{"compound": "MgZn3Se4", "space_group": "P-43m", "system": "Y on Zn's site, an ordered alloy, in the growth that favours it most, with chemical potentials relative to the elements of -2.95 eV for Y and 0 eV for Zn", "method": "r2SCAN with HSE06 band edges + a hydrogenic model with r2SCAN's band mass", "remark": "not checked against measurements", "formation energy at the VBM for charge state 0 [eV]": 2.15}
{"compound": "COH on Al-terminated NiAl(100)", "method": "optB88-vdW//rev-vdW-DF2", "remark": "the same calculation in rev-vdW-DF2 missed its lab check; some starts fell apart, so it may be short-lived", "formation energy taking CH4(g), H2O(g) and H2(g) as reference states [eV]": 1.62}